First-principles data

formula, case, method, remark, result
CHCHCCH(O)CH2CH2CC(a) → CCHCCH(O)CH2CH2CC(a) + H(a) on the Ir(100) facet, -, harmonic transition-state theory on optB88-vdW//rev-vdW-DF2, the same calculation in rev-vdW-DF2 missed its lab check on barriers, "log10 of the forward rate constant in s⁻¹ (200 °C) 2.8; log10 of the forward rate constant in s⁻¹ (300 °C) 4.6; log10 of the forward rate constant in s⁻¹ (400 °C) 5.9; log10 of the backward rate constant in s⁻¹ (300 °C, per site at unit coverages) 6.7"
hfac adsorbed on Al/Cu-terminated η2-CuAl(001) (axes b < c < a), hfac: hexafluoroacetylacetonate, rev-vdW-DF2, "this method missed its lab check; some starts fell apart, so it may be short-lived", "formation energy (against H2O(g), CH4(g), HF(g) and H2(g)) 6.69 eV"
amorphous In-Ga-Zn oxide (In:Ga:Zn = 3:1:2), "Ga atom (neighbours O at 1.82, 1.84, 1.85 and 1.88 Å; nearest metal Zn at 2.98 Å; 4.24 Å from the defect) at an O vacancy with one H 2.7 Å away (charge 0; as H on metal; the missing O was bonded to 1 In, 1 Ga and 2 Zn; the metals nearest to the vacant site are Ga at 1.7 Å, In at 2.0 Å, Zn at 2.8 Å, Zn at 3.0 Å and Zn at 3.0 Å)", HSE06 on r²SCAN geometries, not checked against measurements; a learned potential made the glass; it may ionize in a larger cell; this method's Ga and In couplings were 30 to 70% too small in two measured radicals; the isotropic part lacks core polarization; this form is never the stable one in HSE06, isotropic ⁶⁹Ga hyperfine coupling 36.4 MHz; principal ⁶⁹Ga hyperfine value (smallest in size) 34.7 MHz; principal ⁶⁹Ga hyperfine value (middle in size) 35.3 MHz; principal ⁶⁹Ga hyperfine value (largest in size) 39.1 MHz
pristine Ru(0001), "band of the W-F stretch of F bonded to W (one mode per cell) at the reacting site after the step WF6 → WF5* + F*, 1.0 nm² supercell", rev-vdW-DF2, not checked against measurements; the product may have lower forms, "infrared intensity (per cell, field normal to the surface) 49 km/mol"